First-principles data

We ran PBE0-D3(BJ)/SMD//B3LYP-D4 on the cleavage of the Sc–O bond by aqueous HF₂⁻ in the ScF₂(H₂O)-OSc(OH)₂(H₂O) cluster model of Sc₂O₃ (3 further explicit waters, etchant at 1 mol/L, a path on which the metal first binds the new group) (remark: this method missed its lab check; the metal has fewer neighbors than in many solids, so may react far more easily than its film; the metal may hold too few waters; ωB97M-V's barriers on metals are below measured ones; forms with a further bridge, which can be much lower, were left out) and found that its ΔG‡ at 25 °C (maximum rise in G from the reactants or any prior minimum) is 34.9 kJ mol⁻¹ and its decadic logarithm of the Eyring–Polanyi rate per bond in s⁻¹ at 25 °C with etchant at 1 mol dm⁻³ is 6.7. We ran LC-ωPBE-D3(BJ)/SMD//B3LYP-D4 on cleavage of Si-O in Si(OH)₃-OC(O)CH₃ (cluster model for deposited SiO₂) by anionic HF₂⁻, in water (3 further explicit waters, etchant at 1 mol/L, associative path) (remark: this method missed its lab check) and found that its ΔG‡ at 25 °C (maximum rise in G from the reactants or any prior minimum) is 35.2 kJ mol⁻¹ and its decadic logarithm of the Eyring–Polanyi rate per bond in s⁻¹ at 25 °C with etchant at 1 mol dm⁻³ is 6.6. We ran DLPNO-CCSD(T)/CBS//B3LYP-D4 plus ωB97M-V/SMD solvation on the Si–H oxidation reaction of SiF₃-H with the ClO⁻ ion in aqueous solution (3 further explicit waters, etchant at 1 mol/L, multistep oxidation) (remark: this method missed its lab check; only the oxidant's O transfer was searched, and its Cl transfer may be much faster) and found that its ΔG‡ at 25 °C (maximum rise in G from the reactants or any prior on- or off-path minimum) is 64.8 kJ mol⁻¹ and its decadic logarithm of the Eyring–Polanyi rate per bond in s⁻¹ at 25 °C with etchant at 1 mol dm⁻³ is 1.4. We ran LC-ωPBE-D3(BJ)/SMD//B3LYP-D4 on the aqueous oxidation of the Si-H bond of SiH-H on an edge of a ten-atom cage cut from silicon and capped with H, as on a (100) face (a cluster model of silicon) by ClO⁻ (3 further explicit waters, etchant at 1 mol/L, multistep oxidation) (remark: this method missed its lab check; only the oxidant's O transfer was searched, and its Cl transfer may be much faster) and found that its ΔG‡ at 25 °C (maximum rise in G from the reactants or any prior minimum) is 123.7 kJ mol⁻¹ and its decadic logarithm of the Eyring–Polanyi rate per bond in s⁻¹ at 25 °C with etchant at 1 mol dm⁻³ is -8.9. We ran PBE0-D3(BJ)/SMD//B3LYP-D4 on Ge–Ge bond cleavage in Ge(GeH₃)₂(OH)-GeH₃ (Ge cluster model) by H2O, assisted by NH₃, in aqueous solution (3 further explicit waters, etchant at 1 mol/L, associative path) (remark: this method missed its lab check; ωB97M-V's barriers for Ge and SiGe are far above those from measured etch rates) and found that its ΔG‡ at 25 °C (maximum rise in G from the reactants or any prior minimum) is 108.9 kJ mol⁻¹ and its decadic logarithm of the Eyring–Polanyi rate per bond in s⁻¹ at 25 °C with etchant at 1 mol dm⁻³ is -6.3. When the aqueous B(OH)₂-OSi(OH)₃ + H2O reaction (B-O cleavage, borosilicate glass cluster model) (4 further explicit waters, in pure water, an alternative to the lowest path found, associative path) is calculated with LC-ωPBE-D3(BJ)/SMD//B3LYP-D4 (remark: this method missed its lab check), the ΔG‡ at 25 °C (maximum rise in G from the reactants or any prior minimum) is 55.4 kJ mol⁻¹. We ran ωB97M-V/C-PCM//B3LYP-D4 on Ge–Si bond cleavage in GeH₂(SiH₃)-SiH₃ (a cluster model of SiGe) by F⁻ in aqueous solution (no further explicit waters, etchant at 1 mol/L, direct path with no adduct) (remark: this method missed its lab check; rough, as its top isn't a saddle; with so few waters the barrier may be far off; ωB97M-V's barriers for Ge and SiGe are far above those from measured etch rates) and found that its ΔG‡ at 25 °C (maximum rise in G from the reactants or any prior minimum) is 97.2 kJ mol⁻¹ and its decadic logarithm of the Eyring–Polanyi rate per bond in s⁻¹ at 25 °C with etchant at 1 mol dm⁻³ is -4.2. We ran r2SCAN-D4/SMD//B3LYP-D4 on the aqueous reaction of water with the WO₃ model cluster WO₂(OH)-OWO₂OH that breaks the W–O bond (4 further explicit waters, in pure water, hydrolysis) (remark: this method missed its lab check; the metal has fewer neighbors than in many solids, so may react far more easily than its film; the metal may hold too few waters; ωB97M-V's barriers on metals are below measured ones; forms with a further bridge, which can be much lower, were left out) and found that its ΔG‡ at 25 °C (maximum rise in G from the reactants or any prior minimum) is 46.2 kJ mol⁻¹ and its per-bond log10 TST rate (rate in s⁻¹) in water alone at T = 25 °C is 4.7. When the cleavage of the Hf–O bond by aqueous HF₂⁻ in the HfF₃-OHf(OH)₃ cluster model of HfO₂ (3 further explicit waters, etchant at 1 mol/L, an alternative to the lowest path found, a path on which the metal first binds the new group) is calculated with PBE0-D3(BJ)/SMD//B3LYP-D4 (remark: this method missed its lab check; the metal has fewer neighbors than in many solids, so may react far more easily than its film; the metal may hold too few waters; ωB97M-V's barriers on metals are below measured ones; forms with a further bridge, which can be much lower, were left out), the ΔG‡ at 25 °C (maximum rise in G from the reactants or any prior minimum) is 60.0 kJ mol⁻¹. We ran LC-ωPBE-D3(BJ)/SMD//B3LYP-D4 on the reaction SiH₂(SiH₃)-SiH₃ + F⁻ (Si-Si cleavage, aqueous, Si cluster model) (6 further explicit waters, etchant at 1 mol/L, an alternative to the lowest path found, associative path) (remark: this method missed its lab check; rough, as a constrained structure stands in for a saddle) and found that its ΔG‡ at 25 °C (maximum rise in G from the reactants or any prior minimum) is 119.0 kJ mol⁻¹. When the aqueous cleavage of the Ga-N bond of GaCl2(H2O)-NHGa(OH)2(H2O) (a cluster model of GaN) by HF2⁻ (3 further explicit waters, etchant at 1 mol/L, an alternative to the lowest path found, a path on which the metal first binds the new group) is calculated with r2SCAN-D4/SMD//B3LYP-D4 (remark: this method missed its lab check; the metal has fewer neighbors than in many solids, so may react far more easily than its film; the metal may hold too few waters; ωB97M-V's barriers on metals are below measured ones; forms with a further bridge, which can be much lower, were left out), the ΔG‡ at 25 °C (maximum rise in G from the reactants or any prior minimum) is 59.0 kJ mol⁻¹. We ran LC-ωPBE-D3(BJ)/SMD//B3LYP-D4 on Ti-O bond scission by aqueous HF₂⁻ in TiF₃-OSi(OH)₃ (a model cluster for Ti silicate) (3 further explicit waters, etchant at 1 mol/L, a path on which the metal first binds the new group) (remark: this method missed its lab check; the metal has fewer neighbors than in many solids, so may react far more easily than its film; the metal may hold too few waters; ωB97M-V's barriers on metals are below measured ones; forms with a further bridge, which can be much lower, were left out) and found that its ΔG‡ at 25 °C (maximum rise in G from the reactants or any prior minimum) is 34.1 kJ mol⁻¹ and its decadic logarithm of the Eyring–Polanyi rate per bond in s⁻¹ at 25 °C with etchant at 1 mol dm⁻³ is 6.8. When the aqueous-phase oxidation of Ge(SiH₃)(OH)₂-SiH₃ (a model cluster for SiGe) with H₂O₂ at the Ge-Si bond (no further explicit waters, etchant at 1 mol/L, multistep oxidation) is calculated with PBE0-D3(BJ)/SMD//B3LYP-D4 (remark: this method missed its lab check; ωB97M-V's barriers for Ge and SiGe are far above those from measured etch rates), the ΔG‡ at 25 °C (maximum rise in G from the reactants or any prior minimum) is 111.4 kJ mol⁻¹ and the decadic logarithm of the Eyring–Polanyi rate per bond in s⁻¹ at 25 °C with etchant at 1 mol dm⁻³ is -6.7. We ran ωB97M-V/C-PCM//B3LYP-D4 on the wet-chemical oxidation of silicon by an aqueous NH₃/H₂O₂ mixture as modeled at the Si-Si bond of the SiH(SiH₃)(OH)-SiH₃ cluster (3 further explicit waters, etchant at 1 mol/L, its parts already together, multistep oxidation) (remark: this method missed its lab check) and found that its ΔG‡ at 25 °C (maximum rise in G from the reactants or any prior minimum) is 50.7 kJ mol⁻¹ and its log₁₀(k_TST/s⁻¹) per bond (25 °C, [preassociated etchant] = 1 M) is 3.9. We ran ωB97M-V/SMD//B3LYP-D4 on the aqueous oxidation of the Si-Si bond of SiH(NH2)2-SiH3 (a cluster model of silicon-rich nitride) by peracetic acid (3 further explicit waters, etchant at 1 mol/L, multistep oxidation) (remark: this method missed its lab check) and found that its ΔG‡ at 25 °C (maximum rise in G from the reactants or any prior minimum) is 32.8 kJ mol⁻¹, its decadic logarithm of the Eyring–Polanyi rate per bond in s⁻¹ at 25 °C with etchant at 1 mol dm⁻³ is 7.1 and its decimal logarithm of the second-order Eyring rate coefficient per bond in dm³ mol⁻¹ s⁻¹ at 25 °C and infinite dilution is 7.1. When the aqueous oxidation of the Si-Ge bond of Si(OH)2-Ge on an edge of a ten-atom cage cut from silicon and capped with H, as on a (100) face, with Si elsewhere (a cluster model of SiGe) by peracetic acid (3 further explicit waters, etchant at 1 mol/L, multistep oxidation) is calculated with ωB97M-V/C-PCM//B3LYP-D4 (remark: this method missed its lab check; ωB97M-V's barriers for Ge and SiGe are far above those from measured etch rates), the ΔG‡ at 25 °C (maximum rise in G from the reactants or any prior minimum) is 80.7 kJ mol⁻¹ and the decadic logarithm of the Eyring–Polanyi rate per bond in s⁻¹ at 25 °C with etchant at 1 mol dm⁻³ is -1.3. We ran ωB97M-V/C-PCM//B3LYP-D4 on the aqueous cleavage of the Si-C bond of Si(OH)3-CH3 (a cluster model of a low-k organosilicate) by acid hydrolysis with H3O⁺ (6 further explicit waters, etchant at 1 mol/L, an alternative to the lowest path found, direct path with no adduct) (remark: this method missed its lab check; probably too high, as the hydronium must stay beside the bond) and found that its ΔG‡ at 25 °C (maximum rise in G from the reactants or any prior minimum) is 179.4 kJ mol⁻¹. We ran ωB97M-V/C-PCM//B3LYP-D4 on the aqueous oxidation of the Si-Ge bond of SiH2(GeH3)-GeH3 (a cluster model of SiGe) by H2O2 (no further explicit waters, etchant at 1 mol/L, one-step oxidation) (remark: this method missed its lab check; ωB97M-V's barriers for Ge and SiGe are far above those from measured etch rates) and found that its ΔG‡ at 25 °C (maximum rise in G from the reactants or any prior minimum) is 173.5 kJ mol⁻¹ and its decadic logarithm of the Eyring–Polanyi rate per bond in s⁻¹ at 25 °C with etchant at 1 mol dm⁻³ is -17.6. We ran DLPNO-CCSD(T)/CBS//B3LYP-D4 plus ωB97M-V/SMD solvation on the aqueous reaction of water with the SiGe model cluster GeH₂(SiH₃)-SiH₃ that breaks the Ge–Si bond (2 further explicit waters, in pure water, an alternative to the lowest path found, direct path with no adduct) (remark: this method missed its lab check; ωB97M-V's barriers for Ge and SiGe are far above those from measured etch rates) and found that its ΔG‡ at 25 °C (maximum rise in G from the reactants or any prior minimum) is 230.9 kJ mol⁻¹. When F⁻-induced rupture of the Si–Si bond in the model silicon cluster Si(SiH₃)₂F-SiH₃ in water with NH₄⁺ present (3 further explicit waters, etchant at 1 mol/L, its parts already together, associative path) is calculated with PBE0-D3(BJ)/SMD//B3LYP-D4 (remark: this method missed its lab check; B3LYP-D4 and ωB97M-V disagree, so the saddle may be misplaced), the ΔG‡ at 25 °C (maximum rise in G from the reactants or any prior minimum) is 88.4 kJ mol⁻¹ and the log₁₀(k_TST/s⁻¹) per bond (25 °C, [preassociated etchant] = 1 M) is -2.7. When the aqueous cleavage of the In-N bond of InCl2(H2O)-NHIn(OH)2(H2O) (a cluster model of InN) by OH⁻ (3 further explicit waters, etchant at 1 mol/L, hydrolysis) is calculated with ωB97M-V/SMD//B3LYP-D4 (remark: this method missed its lab check; the metal has fewer neighbors than in many solids, so may react far more easily than its film; the metal may hold too few waters; ωB97M-V's barriers on metals are below measured ones; forms with a further bridge, which can be much lower, were left out), the ΔG‡ at 25 °C (maximum rise in G from the reactants or any prior minimum) is 58.0 kJ mol⁻¹ and the decadic logarithm of the Eyring–Polanyi rate per bond in s⁻¹ at 25 °C with etchant at 1 mol dm⁻³ is 2.6. We ran LC-ωPBE-D3(BJ)/SMD//B3LYP-D4 on cleavage of the Si-O bond in Si(CH₂OH)(OH)₂-OSiH₃ by aqueous HF₂⁻, a cluster model for low-k dielectrics and silane monolayers (3 further explicit waters, etchant at 1 mol/L, associative path) (remark: this method missed its lab check) and found that its ΔG‡ at 25 °C (maximum rise in G from the reactants or any prior minimum) is 48.9 kJ mol⁻¹ and its decadic logarithm of the Eyring–Polanyi rate per bond in s⁻¹ at 25 °C with etchant at 1 mol dm⁻³ is 4.2. We ran LC-ωPBE-D3(BJ)/SMD//B3LYP-D4 on Ge–O bond cleavage in Ge(OH)₃-OGe(OH)₃ (a cluster model of GeO₂) by F⁻ in aqueous solution (1 further explicit water, etchant at 1 mol/L, associative path) (remark: this method missed its lab check; with so few waters the barrier may be far off) and found that its ΔG‡ at 25 °C (maximum rise in G from the reactants or any prior minimum) is 60.5 kJ mol⁻¹ and its decadic logarithm of the Eyring–Polanyi rate per bond in s⁻¹ at 25 °C with etchant at 1 mol dm⁻³ is 2.2. When the aqueous cleavage of the Si-H bond of Si-H at a corner of a ten-atom cage cut from silicon and capped with H, as on a (111) face (a cluster model of silicon) by OH⁻ with N(CH3)4⁺ (3 further explicit waters, etchant at 1 mol/L, its parts already together, associative path) is calculated with PBE0-D3(BJ)/SMD//B3LYP-D4 (remark: this method missed its lab check), the ΔG‡ at 25 °C (maximum rise in G from the reactants or any prior minimum) is 67.1 kJ mol⁻¹ and the log₁₀(k_TST/s⁻¹) per bond (25 °C, [preassociated etchant] = 1 M) is 1.0. When the Si-C bond-breaking step in wet etching of low-k SiCOH (modeled by the Si(OH)₃-CH₃ cluster) by aqueous OH⁻ (6 further explicit waters, etchant at 1 mol/L, associative path) is calculated with ωB97M-V/C-PCM//B3LYP-D4 (remark: this method missed its lab check; B3LYP-D4 and ωB97M-V disagree, so the saddle may be misplaced), the ΔG‡ at 25 °C (maximum rise in G from the reactants or any prior minimum) is 133.8 kJ mol⁻¹ and the decadic logarithm of the Eyring–Polanyi rate per bond in s⁻¹ at 25 °C with etchant at 1 mol dm⁻³ is -10.6. When the aqueous cleavage of the Ge-Si bond of Ge(OH)-Si at a corner of a ten-atom cage cut from silicon and capped with H, as on a (111) face, with Si elsewhere (a cluster model of SiGe) by HF2⁻ (3 further explicit waters, etchant at 1 mol/L, direct path with no adduct) is calculated with ωB97M-V/SMD//B3LYP-D4 (remark: this method missed its lab check; a lower path may exist; ωB97M-V's barriers for Ge and SiGe are far above those from measured etch rates), the ΔG‡ at 25 °C (maximum rise in G from the reactants or any prior minimum) is 145.1 kJ mol⁻¹, the decadic logarithm of the Eyring–Polanyi rate per bond in s⁻¹ at 25 °C with etchant at 1 mol dm⁻³ is -12.6 and the decimal logarithm of the second-order Eyring rate coefficient per bond in dm³ mol⁻¹ s⁻¹ at 25 °C and infinite dilution is -12.6. We ran LC-ωPBE-D3(BJ)/SMD//B3LYP-D4 on Si–Si bond scission by OH⁻ in water for the silicon model cluster SiF₃–SiH₂F (3 further explicit waters, etchant at 1 mol/L, associative path) (remark: this method missed its lab check) and found that its ΔG‡ at 25 °C (maximum rise in G from the reactants or any prior minimum) is 95.7 kJ mol⁻¹ and its decadic logarithm of the Eyring–Polanyi rate per bond in s⁻¹ at 25 °C with etchant at 1 mol dm⁻³ is -4.0. When Si–Si bond scission by HF₂⁻ in water for the silicon model cluster SiH₂(SiH₃)–SiH₃ (1 further explicit water, etchant at 1 mol/L, associative path) is calculated with LC-ωPBE-D3(BJ)/SMD//B3LYP-D4 (remark: this method missed its lab check; with so few waters the barrier may be far off), the ΔG‡ at 25 °C (maximum rise in G from the reactants or any prior minimum) is 125.0 kJ mol⁻¹ and the decadic logarithm of the Eyring–Polanyi rate per bond in s⁻¹ at 25 °C with etchant at 1 mol dm⁻³ is -9.1. When the aqueous cleavage of the In-O bond of InF2(H2O)-OIn(OH)2(H2O) (a cluster model of In2O3) by F⁻ (3 further explicit waters, etchant at 1 mol/L, an alternative to the lowest path found, a path on which the metal first binds the new group) is calculated with ωB97M-V/SMD//B3LYP-D4 (remark: this method missed its lab check; the metal has fewer neighbors than in many solids, so may react far more easily than its film; the metal may hold too few waters; ωB97M-V's barriers on metals are below measured ones; forms with a further bridge, which can be much lower, were left out), the ΔG‡ at 25 °C (maximum rise in G from the reactants or any prior minimum) is 58.9 kJ mol⁻¹. We ran LC-ωPBE-D3(BJ)/SMD//B3LYP-D4 on the aqueous cleavage of the Ge-Si bond of Ge(OH)2-Si on an edge of a ten-atom cage cut from silicon and capped with H, as on a (100) face, with Si elsewhere (a cluster model of SiGe) by HF2⁻ (3 further explicit waters, etchant at 1 mol/L, associative path) (remark: this method missed its lab check; ωB97M-V's barriers for Ge and SiGe are far above those from measured etch rates) and found that its ΔG‡ at 25 °C (maximum rise in G from the reactants or any prior minimum) is 136.8 kJ mol⁻¹ and its decadic logarithm of the Eyring–Polanyi rate per bond in s⁻¹ at 25 °C with etchant at 1 mol dm⁻³ is -11.2. When the cleavage of the Ge–O bond by aqueous HF₂⁻ in the Ge(OH)₃-OGe(OH)₃ cluster model of GeO₂ (no further explicit waters, etchant at 1 mol/L, associative path) is calculated with ωB97M-V/C-PCM//B3LYP-D4 (remark: this method missed its lab check; the vibrations don't confirm a saddle; with so few waters the barrier may be far off), the ΔG‡ at 25 °C (maximum rise in G from the reactants or any prior minimum) is 34.1 kJ mol⁻¹ and the decadic logarithm of the Eyring–Polanyi rate per bond in s⁻¹ at 25 °C with etchant at 1 mol dm⁻³ is 6.8. We ran ωB97M-V/SMD//B3LYP-D4 on the aqueous oxidation of the Si-P bond of Si(OH)3-PH2 (a cluster model of phosphorus-doped silicon) by peracetic acid (3 further explicit waters, etchant at 1 mol/L, multistep oxidation) (remark: this method missed its lab check; B3LYP-D4 and ωB97M-V disagree, so the saddle may be misplaced) and found that its ΔG‡ at 25 °C (maximum rise in G from the reactants or any prior minimum) is 88.3 kJ mol⁻¹, its decadic logarithm of the Eyring–Polanyi rate per bond in s⁻¹ at 25 °C with etchant at 1 mol dm⁻³ is -2.7 and its decimal logarithm of the second-order Eyring rate coefficient per bond in dm³ mol⁻¹ s⁻¹ at 25 °C and infinite dilution is -2.7.